First-principles data

When one NH3 molecule in hydrogenated amorphous silicon carbide (a-SiC:H, 42 at.% H, Si40C44H60 cell) (guest stationary in the most stable position of one cell, its centre 2.15 Å from the nearest atom of the empty glass, nearest guest–host pair H–H at 1.98 Å) is calculated with r2SCAN+rVV10 (remark: the glass is a bond-switching model), the highest harmonic vibrational wavenumber of the guest in the rigid glass is 3590 cm-1, the 2nd highest harmonic vibrational wavenumber of the guest in the rigid glass is 3560 cm-1, the rigid-host harmonic frequency ω of guest mode 3 (in descending order of frequency) is 3440 cm-1, the harmonic vibrational frequency of the guest's 4th highest mode with the glass atoms frozen is 1630 cm-1, the harmonic vibrational frequency of the guest's 5th highest mode with the glass atoms frozen is 1620 cm-1 and the harmonic vibrational frequency of the guest's 6th highest mode with the glass atoms frozen is 1080 cm-1.

When an In atom (bonded to 5 O; to 4 O without the defect; 3.08 Å from the defect) at an O vacancy holding one H (charge +1; as H on metal; the missing O was bonded to 3 In; nearest metals In at 1.6 Å, In at 2.2 Å, In at 2.4 Å, In at 3.1 Å and In at 3.8 Å) in amorphous In2O3 (a-In2O3) is calculated with LAK on r2SCAN geometries (remark: such values missed their lab check, which had only other elements; a learned potential made the glass; includes a lasting rearrangement of the glass), the indium-115 quadrupolar coupling C_Q is 157 MHz.

When the transfer of one hydrogen atom from adsorbed NH3 to the Mo/N-terminated β-Mo2N(001) surface to leave adsorbed NH2 is calculated with harmonic transition-state theory on optB88-vdW//rev-vdW-DF2 (remark: the same calculation in rev-vdW-DF2 missed its lab check on barriers), the 300 °C reverse rate constant per site at unit coverages, log10(k/s⁻¹) is 1.9 and the base-10 logarithm of the reactive sticking coefficient at 300 °C is -0.6.

We ran r2SCAN-D4//PBE0-D3(BJ) on the gas-phase reaction SeEtCl → SeCl + Et and found that its bond dissociation enthalpy at 298 K is 235.8 kJ mol⁻¹.

When cyclo-CCHCH(O)CHCHCH adsorbed on Ir(211) is calculated with optB88-vdW//rev-vdW-DF2 (remark: the same calculation in rev-vdW-DF2 missed its lab check), the formation energy (gas-phase references: H2O, CH4, H2) is 5.68 eV.

When a Ga atom (bonded to 5 O; to 4 O without the defect; 2.51 Å from the defect) at interstitial H (charge -1; as a hydroxyl; nearest metals Ga at 2.3 Å, Zn at 2.4 Å, Ga at 2.5 Å, Ga at 2.6 Å and Ga at 2.7 Å) in a-Ga-Zn-O (cation ratio Ga:Zn = 5:1) is calculated with HSE06 on r2SCAN geometries (remark: such values missed their lab check; a learned potential made the glass; metals trap two of the electrons, and in HSE06 such forms are almost never as stable as charge +1; includes a lasting rearrangement of the glass), the ⁷¹Ga quadrupole coupling constant (C_Q) is 15.8 MHz.

When an O atom (bonded to 2 In and 1 Ga; to 2 In, 1 Ga and 1 Zn without the defect; 3.67 Å from the defect) at an O vacancy (charge +2; the missing O was bonded to 2 Ga and 1 Zn; nearest metals Ga at 1.9 Å, Zn at 1.9 Å, Ga at 2.0 Å, Zn at 3.2 Å and Zn at 3.3 Å) in amorphous InGaZnO4 cooled from the melt at 3 K/ps is calculated with DFT (r2SCAN) (remark: not checked against measurements; a learned potential made the glass; without the cell's charged background, about 0.2 eV higher per unit of positive charge; with the core hole its sign may differ), the O 1s BE shift (initial state only) vs. mean O BE of the defect-free film is -0.36 eV and the initial-state O 1s core-level shift (CLS) from the same atom's binding energy in the pristine structure is -0.22 eV.

We ran transition-state theory on RPBE//r2SCAN+rVV10 on the etch step (*CH2)SiF2(CH3) + H2O(g) → *CH3 + SiF2(CH3)(OH)(g) (H2O breaking the last Si-C back bond) on α-cristobalite SiO2(101) with 4.9 single silanols per nm² (1.63 nm² cell) (remark: r2SCAN+rVV10 missed its lab check on barriers) and found that its log10 reaction rate (s⁻¹ per free site, from gas, 1 Torr, 25 °C) is -33.2, its log10 reaction rate (s⁻¹ per free site, from gas, 1 Torr, 250 °C) is -18.4, its log10 reaction rate (s⁻¹ per free site, from gas, 1 Torr, 600 °C) is -10.4, its decadic logarithm of the barrier-crossing rate constant in s⁻¹ from the adsorbed state at 25 °C is -26.4 and its decadic logarithm of the barrier-crossing rate constant in s⁻¹ from the adsorbed state at 250 °C is -9.9.

When an In atom (neighbours O at 2.11, 2.11, 2.13 and 2.17 Å; H at 1.88 Å; nearest metal Ga at 3.06 Å; 1.88 Å from the defect) at an O vacancy holding one H (charge +1; as H on metal; the missing O was bonded to 2 In and 1 Ga; nearest metals In at 2.0 Å, In at 2.1 Å, Ga at 3.0 Å, In at 3.3 Å and Zn at 3.3 Å) in amorphous In-Ga-Zn oxide (In:Ga:Zn = 1:2:1) is calculated with HSE06 ΔSCF on r2SCAN geometries (remark: not checked against measurements; a learned potential made the glass; without the cell's charged background, about 0.2 eV higher per unit of positive charge), the In 3d core-level shift (CLS) from the mean In binding energy in the pristine film is 0.12 eV.

When the reaction Mo(cht)(CO)3 → Mo(cht)(CO)2* + CO* (Mo(cht)(CO)3 = tricarbonyl(cycloheptatriene)molybdenum) at a full inhibitor layer of aniline (bound by aniline → C6H6N* + ½ H2; 2.6 per nm²), less one molecule per cell, on clean Mo(110) (lateral cell area 1.54 nm², under 10 Pa of gas) is calculated with transition-state theory on r2SCAN+rVV10 (remark: not checked against measurements; a spectator ligand has slipped on or left its metal; an unconfirmed saddle; with estimated vibrations), the activation energy of the reaction from the adsorbed state, from the local Arrhenius slope at 250 °C is 1.22 eV, the base-10 logarithm of the Arrhenius A factor for reaction from the adsorbed precursor state in s⁻¹ at 250 °C is 13.1, the base-10 logarithm of the unimolecular rate constant from the adsorbed state in s⁻¹ at 250 °C is 1.3, the log10(k_−1/s⁻¹) for the reverse step at 250 °C is 11.1 and the log10 of the forward rate per site in s⁻¹ at 250 °C, ignoring the reverse reaction is 1.3.

We ran ωB97M-V/C-PCM//B3LYP-D4 on the splitting of Si(OSiH3)2(SiH3)-SiH3 (a cluster standing in for silicon buried under its native oxide film) at its Si-Si bond by OH⁻ dissolved in water (with 3 extra explicit water molecules and 1 M etchant, via an associative route) (remark: this method missed its lab check; the change with temperature is unreliable; rough, as its top isn't a saddle) and found that its log₁₀(k_TST/s⁻¹) per bond (80 °C, [etchant] = 1 M) is 5.0.

When O-vacancy defect near the interface of an amorphous Al2O3 film on amorphous InGaZnO4 (site with 2 In and 2 Zn neighbors in amorphous InGaZnO4, 5.1 Å away from interface 2) is calculated with hybrid DFT (HSE06) (remark: one site in one model; one charge is only metastable; the glass itself may hold the carrier; includes a wider rearrangement of the stack; not converged with the cell's size; a lower structure may be missing; this method missed its lab check), the thermodynamic transition level ε(+2/+1) relative to the valence band maximum of amorphous InGaZnO4 is 3.35 eV, the trap level (+2/+1) below EC of a-InGaZnO4 is -0.72 eV, the thermodynamic transition level ε(+2/+1) relative to the valence band maximum of amorphous Al2O3 is 3.27 eV, the trap level (+2/+1) below EC of a-Al2O3 is 2.17 eV, the thermodynamic transition level ε(+2/0) relative to the valence band maximum of amorphous InGaZnO4 is 2.68 eV and the trap level (+2/0) below EC of a-InGaZnO4 is -0.06 eV.

We ran RPBE-D3//r2SCAN+rVV10 on Cl2 adsorbed on monolayer MoS2 (freestanding) (0.72 intact molecules per nm²) (remark: not checked against measurements) and found that its Ead (negative values indicate attraction to the surface) is -0.24 eV.

We ran r2SCAN+rVV10 on ZrO2 in space group Pca2₁ (No. 29) (biaxially strained (-3%) (001) film, monodomain state, direction 1 the long axis and direction 3 the polar axis, with P measured from fluorite) (remark: not checked against measurements) and found that its second-order elastic constant C44 is 93 GPa, its second-order elastic constant C55 is 108 GPa and its second-order elastic constant C66 is 157 GPa.

We ran HSE06 on r2SCAN+rVV10 geometries on antipolar o-ZrO2 (Pbca) with 6.25% Al cation substitution compensated by 1.56% vacancies on the O sublattice (zero stress, one Zr30Al2O63 special quasirandom structure (SQS)) (remark: not checked against measurements) and found that its energy relative to the polar orthorhombic Pca2_1 phase is 15.7 meV per formula unit.

We ran DFT (r2SCAN) on an O atom (bonded to 1 Ga and 2 Zn at 1.78 to 1.93 Å) in a-Ga-Zn-O (cation ratio Ga:Zn = 1:2) (quenched sample no. 2, free of defects) (remark: such values missed their lab check; a learned potential made the glass) and found that its C_Q(¹⁷O) is 5.13 MHz and its η (EFG) is 0.65.